Calculated properties

DFT (PBEsol) predicts that IrRhCoCu (No. 156) has a minimum optical phonon frequency ω_min at the Γ point (imaginary modes negative) of 81.20 cm⁻¹.
DFT (r2SCAN) predicts that a (100) film of YIn6 (about 10 Å thick, with Zn for the outermost In) has a computed E_gap of 0.0 eV.
r2SCAN+SOC predicts that the neutral rhodium vacancy in Ca₆RhPt (No. 163) (32-atom cell) has a density of states within about 0.4 eV of the Fermi energy of 0.594 states/eV per atom.
PET-MAD-S 1.6 (machine-learned potential) predicts that a lutetium substitutional on strontium (3-fold site) in Sr₂ZnAsBi (No. 2) (1 in 12) has a ΔE_sub of 0.4 eV.